Simulation summary

Crystal; Space group; System; Theory; Result
orthorhombic RbSrCl3 (rubidium strontium chloride); Pnma, no. 62; -; PET-OMat-S (machine-learned potential); lowest optical phonon frequency at Γ (imaginary shown as negative) 24.83 cm^-1
tetragonal Ba2LaTi2O7 (barium lanthanum titanium oxide); I4/mmm, no. 139; neutral Ti vacancy (V_Ti), supercell size: 24 atoms, reference: pure elements; DFT (PBEsol); formation energy 9.3 eV
orthorhombic MgPd2 intermetallic; Pnma, no. 62; (100) surface, film thickness 10.9 Å; r2SCAN+SOC; work function Φ 4.3 eV
tetragonal Ba4SnS5 (barium tin sulfide); I4/m, no. 87; -; DFT (r2SCAN); "E_onset (α = 10 μm⁻¹) 1.902 eV; n(193 nm) 2.145; k (193 nm) 1.212"